First-principles data

At the ωB97X-D3(BJ) level, gaseous TiF2(NMe2)2⁺ (doublet, cation of: bis(dimethylamido)difluorotitanium) shows a N–Ti–N angle of 97 °.